Simulation summary

| formula | symmetry | system | theory | remark | result |
|---|---|---|---|---|---|
| Mg4ZrN4 | P-43m, cubic | +0.5% biaxial strain parallel to (001) | DFT (PBE) | without LO-TO splitting | top zone-centre optical mode 640 1/cm |
| baddeleyite (zirconia) | - | -1.5% biaxial strain parallel to (001) | DFT (PBEsol) | doubtful | hole conductivity effective mass (directional harmonic mean) 3.180 mₑ |